First-principles data

r2SCAN run on amorphous InGaZnO4, In atom (with a share of the trapped electrons; neighbours O at 2.12, 2.15, 2.26 and 2.29 Å; nearest metal Zn at 2.99 Å; 2.86 Å from the defect) at interstitial H (charge -1; as a hydroxyl; nearest metals Zn at 2.6 Å, Zn at 2.7 Å, In at 2.7 Å, In at 2.9 Å and Zn at 3.4 Å) (remark: such values missed their lab check, which had only other elements; a learned potential made the glass; it may ionize in a larger cell; metals trap two of the electrons, and in HSE06 such forms are almost never as stable as charge +1) finished: quadrupole coupling C_Q of ¹¹⁵In = 192 MHz, field-gradient asymmetry η = 0.47